At the PBEsol level, MnPt2Cd (P4/mmm) shows a volume per atom of 15.3 Å³/atom. At the PET-OMat-S (machine-learned potential) level, V3Co (Pm-3n) (+1% biaxial strain in the (110) plane) shows a volume per atom of 12.7 Å³/atom. At the PBEsol level, Ca2CoWO6 (Fm-3m) (remark: doubtful: the cell isn't fully relaxed) shows an E_form of -2.31 eV atom⁻¹. According to PBEsol, NaAlAg2Cl6 (R3) (at a pressure of 6 GPa) has a hole eff. mass (directional harmonic avg.) of 2.358 mₑ, a G_Hill of 14.97 GPa, a Young's modulus (Voigt–Reuss–Hill average) of 41.47 GPa, a c11 of 98.13 GPa and a c12 of 67.58 GPa. According to LDA, Li9NS3 (Pm-3m) has a volume per atom of 11.9 Å³/atom. According to r²SCAN, Mo2V2C3 (R3m) has an a-axis length of 2.967 Å, a c of 28.91 Å, a ρ_calc of 7.452 g cm⁻³, an average nearest-neighbor distance of 2.079 Å, a minimum first-shell distance around V of 2.011 Å and a longest V bond length in the first coordination shell of 2.107 Å. At the HSE06 level, HgGaSbTe (R3m) shows an E_form of -0.25 eV atom⁻¹. According to HSE06+D3(BJ), C10F4N4S4 (P2_1/c) (in the C10H4N4S4 lattice) has a theoretical lowest direct bandgap of 2.116 eV. In the lab, Bi2Te3 (R-3m) shows a formation enthalpy of -77.4 kJ/mol, or -0.16 eV/atom (298 K). At the r2SCAN+D3(BJ) level, Bi2Te3 (bismuth telluride) (Fmm2) shows an E_form of -0.25 eV atom⁻¹. According to HSE06+D3, CH4N2Se (Pmc2_1) has a theoretical energy gap of 4.04 eV. According to PBEsol, Ti3V3MoNi (R-3) has an incompressibility of 172 GPa. At the PBEsol level, MnPdSb4 (P2/m) (spiral magnetic structure, 90° turn angle) shows a volume per atom of 21.4 Å³/atom.